Simulation summary

With SCAN, we obtain for D024 TiPt3 [P63/mmc] (+1.5% biaxial strain in the (10-10) plane) an electronic density of states near the Fermi level (within about 0.4 eV) of 0.537 states/eV per atom.
Calculations on Fe3Cu [Cmcm] with r2SCAN+rVV10 yield an electronic density of states near the Fermi level (within about 0.4 eV) of 0.685 states/eV per atom, a spin polarization near the Fermi level of -58.30 %, a largest local spin magnetic moment μ_spin of 2.948 Bohr magnetons, an orbital magnetic moment of the most magnetic element of 0.037 Bohr magnetons and an energy difference ΔE with respect to the P63/mmc ordered configuration of -45.27 meV per atom.
Calculations on trigonal TiMo3S2Te6 [P3m1] (at 4.5 GPa) with LDA yield an electronic density of states near the Fermi level (within about 0.4 eV) of 0.353 states/eV per atom.
With HSE06, we obtain for orthorhombic Ti-Ir-Al compound Ti5Ir6Al [Immm] an electronic density of states near the Fermi level (within about 0.4 eV) of 0.374 states/eV per atom.
Calculations on orthorhombic Mo-W-Pt-Cu compound Mo2WPt6Cu3 [Cmmm] (+2% biaxial strain in the (001) plane) with PBEsol yield an electronic density of states near the Fermi level (within about 0.4 eV) of 0.546 states/eV per atom, an elastic strain energy of 10.28 meV per atom and an average in-plane stress (tensile positive) of 5.311 GPa.
With BEEF-vdW, we obtain for trigonal Ni-Pb compound NiPb4 [P3_121] (on the lattice of NiSn4) an electronic density of states near the Fermi level (within about 0.4 eV) of 0.451 states/eV per atom.
With r2SCAN, we obtain for monoclinic Fe-Co-Ni compound Fe6CoNi5 [P2/m] an electronic density of states near the Fermi level (within about 0.4 eV) of 0.671 states/eV per atom, a spin polarization near the Fermi level of -60.06 % and a largest local spin magnetic moment μ_spin of 2.851 Bohr magnetons.
With BEEF-vdW, we obtain for tetragonal Fe-Rh-Cu compound Fe2Rh5Cu [I4/mmm] an electronic density of states near the Fermi level (within about 0.4 eV) of 1.268 states/eV per atom and a largest local spin magnetic moment μ_spin of 2.975 Bohr magnetons.